First-principles data

Compound & Case & Method & Remark & pre-reactive complex energy relative to the separated reactants (free molecule and empty glass) [eV] \\
\hline
amorphous As2Se3 & reaction As-Se + H2O → As-OH + H-Se of one molecule with one As-Se bond, at one 2.5 Å bond picked as typical, with the attacked As bonded to 3 Se, and the leaving Se to 2 As at an angle of 88° to the bond & rev-vdW-DF2 on r²SCAN+rVV10 geometries & not checked against measurements; a learned potential made the glass & 0.07 \\
porous low-k organosilicate glass (SiCOH) with two methyl groups per three Si atoms (simulated as Si27C18O45H54) & reaction Si-CH3 + H2O → Si-OH + CH4 of one molecule with one Si-CH3 bond, single typical site: bond length 1.84 Å, Si under attack with 3 O and 1 C neighbors, departing C with 3 H and 1 Si neighbors and angles to the bond of 111°, 111° and 111° & PBE0-D3(BJ) on r²SCAN+rVV10 geometries & not checked against measurements; the glass is a bond-switching model & -0.41 \\
threefold-coordinated (sp²) amorphous BN & reaction B-N + H2 → B-H + H-N of one molecule with one B-N bond, breaking one 1.48 Å bond, chosen for its low saddle-point energy, between an attacked B with 3 N ligands and a leaving N linking 3 B at 102° and 143° to the bond & PBE0-D3(BJ) on r²SCAN+rVV10 geometries & not checked against measurements; the glass is a bond-switching model & -0.18 \\
OSG (SiCOH) with one methyl group per Si atom (modeled as Si22C22O33H66) & reaction Si-O + HBr → Si-Br + H-O of one molecule with one Si-O bond, at one 1.64 Å bond picked for a low transition state, with the attacked Si bonded to O at 1.61, O at 1.64, O at 1.64 and C at 1.84 Å, and the leaving O to 2 Si at an angle of 127° to the bond & r²SCAN+rVV10 & not checked against measurements; the glass is a bond-switching model & -0.49 \\
amorphous-phase TiSi2O6 & reaction Ti-O + H2O → Ti-OH + H-O of one molecule with one Ti-O bond, single 1.75 Å bond picked for low TS energy, attacked Ti 4-fold coordinated by O, leaving O 2-fold coordinated by Ti, bond angle at that O 99° & PBE0-D3(BJ) on r²SCAN+rVV10 geometries & not checked against measurements; a learned potential made the glass; other bonds change too; the search is unsure in glasses with a metal; counted from a lower form of the glass & -1.21 \\
hydrogenated amorphous silicon carbonitride (SiCN:H) with 39% H (modelled as Si36N22C28H54) & reaction Si-N + HCl → Si-Cl + H-N of one molecule with one Si-N bond, at one 1.79 Å bond picked for a low product and as typical, with the attacked Si bonded to 4 N, and the leaving N to 3 Si at angles of 112° and 127° to the bond & PBE0-D3(BJ) on r²SCAN+rVV10 geometries & not checked against measurements; the glass is a bond-switching model & -0.36 \\
H-free amorphous silicon oxycarbide with 9 at.% C (Si42C10O64 model) & reaction Si-O + HCl → Si-Cl + H-O of one molecule with one Si-O bond, attack on Si bonded to 3 O and 1 C, cleaving one 1.65 Å bond to O that bridges 2 Si at 92°, site chosen for low TS energy & PBE0-D3(BJ) on r²SCAN+rVV10 geometries & not checked against measurements; the glass is a bond-switching model & -0.54 \\
H-containing amorphous SiOCN (11 at.% H, simulated as Si40O40N18C10H14) & reaction Si-O + NH3 → Si-NH2 + H-O of one molecule with one Si-O bond, at one 1.68 Å bond picked for a low transition state, with the attacked Si bonded to 2 O, 1 N and 1 C, and the leaving O to 2 Si at an angle of 153° to the bond & r²SCAN on r²SCAN+rVV10 geometries & not checked against measurements; the glass is a bond-switching model; other bonds change too & -0.11 \\
BPSG with an atomic ratio B:P:Si = 3:2:14 (modeled as Si28B6P4O75) & reaction P-O + HF → P-F + H-O of one molecule with one P-O bond, single representative site, bond length 1.56 Å, bond angle 151° at the leaving O, nearest neighbors 4 O for the attacked P and 1 P and 1 Si for the leaving O & r²SCAN on r²SCAN+rVV10 geometries & not checked against measurements; the glass is a bond-switching model & -0.43 \\
a-SiO2 after densification & reaction Si-O + H2O → Si-OH + H-O of one molecule with one Si-O bond, site selected for a low-lying product state, Si–O distance 1.64 Å, first shell of 4 O for the attacked Si and 2 Si for the leaving O, Si–O–Si = 123° & PBE0-D3(BJ) on r²SCAN+rVV10 geometries & not checked against measurements; the glass is a bond-switching model & 0.02 \\
hydrogenated amorphous SiC with 42 atomic percent hydrogen (simulated as Si40C44H60) & reaction Si-H + HF → Si-F + H2 of one molecule with one Si-H bond, one representative 1.49 Å bond, attacked Si coordinated by 2 H and 2 C, leaving H by 1 Si & PBE0-D3(BJ) on r²SCAN+rVV10 geometries & not checked against measurements; the glass is a bond-switching model & -0.32 \\
amorphous SiO2 with one OH group to six Si (modelled as Si36O75H6) & reaction Si-O + NH3 → Si-NH2 + H-O of one molecule with one Si-O bond, at one 1.62 Å bond picked as typical, with the attacked Si bonded to 4 O, and the leaving O to 2 Si at an angle of 137° to the bond & r²SCAN+rVV10 & not checked against measurements; the glass is a bond-switching model & -0.21 \\
amorphous-phase Si2N2O & reaction Si-O + HBr → Si-Br + H-O of one molecule with one Si-O bond, attack at Si bearing 3 O and 1 N, leaving O 2-fold coordinated by Si with a 120° bond angle, one 1.63 Å bond chosen for low TS and product energies & r²SCAN+rVV10 & not checked against measurements; a learned potential made the glass & 0.25 \\
amorphous-phase ZrO2 & reaction Zr-O + H2O → Zr-OH + H-O of one molecule with one Zr-O bond, site selected for a low-lying product state, Zr–O distance 1.96 Å, first shell of 6 O for the attacked Zr and 2 Zr for the leaving O, Zr–O–Zr = 146° & r²SCAN+rVV10 & not checked against measurements; a learned potential made the glass; other bonds change too; the search is unsure in glasses with a metal & -0.83 \\
amorphous Hf2Si2O5N2 & reaction Hf-O + H2O → Hf-OH + H-O of one molecule with one Hf-O bond, at one 2.36 Å bond picked as typical, with the attacked Hf bonded to 6 O and 1 N, and the leaving O to 3 Hf at angles of 91° and 124° to the bond & PBE0-D3(BJ) on r²SCAN+rVV10 geometries & not checked against measurements; a learned potential made the glass; the search is unsure in glasses with a metal & -0.26 \\
amorphous-phase HfSiO4 & reaction Hf-O + NH3 → Hf-NH2 + H-O of one molecule with one Hf-O bond, at one representative 2.11 Å Hf–O bond, attacked Hf coordinated by 6 O, leaving O by 1 Si and 2 Hf at 92° and 135° to that bond & PBE0-D3(BJ) on r²SCAN+rVV10 geometries & not checked against measurements; a learned potential made the glass; the search is unsure in glasses with a metal & -0.40 \\
amorphous-phase Zn2SiO4 & reaction Si-O + H2O → Si-OH + H-O of one molecule with one Si-O bond, scission of one typical 1.62 Å bond, first shell of attacked Si: 4 O, of departing O: 1 Si + 2 Zn, O-centered angles involving this bond 120° and 141° & rev-vdW-DF2 on r²SCAN+rVV10 geometries & not checked against measurements; a learned potential made the glass; other bonds change too; the search is unsure in glasses with a metal & 0.45 \\
amorphous La2Si2O7 & reaction Si-O + H2O → Si-OH + H-O of one molecule with one Si-O bond, at one 1.6 Å bond picked as typical, with the attacked Si bonded to 4 O, and the leaving O to 1 Si and 2 La at angles of 124° and 134° to the bond & rev-vdW-DF2 on r²SCAN+rVV10 geometries & not checked against measurements; a learned potential made the glass; other bonds change too; the search is unsure in glasses with a metal & -0.52 \\
hydrogenated amorphous SiCN with 21 atomic percent hydrogen (simulated as Si46N32C26H28) & reaction Si-H + HF → Si-F + H2 of one molecule with one Si-H bond, at one 1.49 Å bond picked as typical, with the attacked Si bonded to H at 1.49, N at 1.87, C at 1.88 and C at 1.98 Å, and the leaving H to 1 Si & PBE0-D3(BJ) on r²SCAN+rVV10 geometries & not checked against measurements; the glass is a bond-switching model; this glass's gap and easiest reactions may be those of defects & -0.44 \\
amorphous HfO2 & reaction Hf-O + H2 → Hf-H + H-O of one molecule with one Hf-O bond, at one 2.17 Å bond picked as typical, with the attacked Hf bonded to 7 O, and the leaving O to 4 Hf at angles of 101°, 106° and 130° to the bond & r²SCAN on r²SCAN+rVV10 geometries & not checked against measurements; a learned potential made the glass; the search is unsure in glasses with a metal & 0.51 \\
amorphous-phase MgSiO3 & reaction Mg-O + H2O → Mg-OH + H-O of one molecule with one Mg-O bond, one Mg–O bond (1.91 Å, chosen for a low saddle-point energy), Mg under attack 5-fold coordinated by O, leaving O shared by 1 Si and 2 Mg at 88° and 170° to the bond & r²SCAN on r²SCAN+rVV10 geometries & not checked against measurements; a learned potential made the glass; other bonds change too; the search is unsure in glasses with a metal & -1.23 \\
silicon-rich hydrogenated amorphous silicon nitride (SiN:H) with 13% H (modelled as Si52N56H16) & reaction Si-H + H2O → Si-OH + H2 of one molecule with one Si-H bond, at one 1.48 Å bond picked as typical, with the attacked Si bonded to 1 H, 2 N and 1 Si, and the leaving H to 1 Si & r²SCAN on r²SCAN+rVV10 geometries & not checked against measurements; the glass is a bond-switching model & 0.08 \\
Si30B8O72 model of borosilicate glass with four B for every 15 Si & reaction Si-O + H2O → Si-OH + H-O of one molecule with one Si-O bond, a single typical 1.63 Å bond between the attacked Si (bound to 4 O) and the leaving O (bound to 2 Si, bond angle 124°) & r²SCAN+rVV10 & not checked against measurements; the glass is a bond-switching model & -0.61 \\
amorphous Ga2O3 & reaction Ga-O + H2O → Ga-OH + H-O of one molecule with one Ga-O bond, at one 1.84 Å bond picked as typical, with the attacked Ga bonded to 5 O, and the leaving O to 3 Ga at angles of 99° and 129° to the bond & r²SCAN+rVV10 & not checked against measurements; a learned potential made the glass; other bonds change too; the search is unsure in glasses with a metal & -0.87 \\
SiN:H (amorphous, H content 20 at.%, model Si44N62H26) & reaction Si-H + HBr → Si-Br + H2 of one molecule with one Si-H bond, one representative 1.48 Å bond, attacked Si coordinated by 2 H and 2 N, leaving H by 1 Si & rev-vdW-DF2 on r²SCAN+rVV10 geometries & not checked against measurements; the glass is a bond-switching model & 1.70 \\
amorphous Al2SiO5 & reaction Si-O + NH3 → Si-NH2 + H-O of one molecule with one Si-O bond, at one 1.61 Å bond picked for a low transition state, with the attacked Si bonded to 4 O, and the leaving O to 1 Si and 1 Al at an angle of 122° to the bond & PBE0-D3(BJ) on r²SCAN+rVV10 geometries & not checked against measurements; a learned potential made the glass; other bonds change too; the search is unsure in glasses with a metal & -0.71 \\
OSG network (SiCOH) of composition Si30C10O55H30 with a third as many CH3 groups as silicon atoms & reaction Si-O + H2 → Si-H + H-O of one molecule with one Si-O bond, a single typical 1.61 Å bond between the attacked Si (bound to 4 O) and the leaving O (bound to 2 Si, bond angle 142°) & r²SCAN+rVV10 & not checked against measurements; the glass is a bond-switching model & -0.10 \\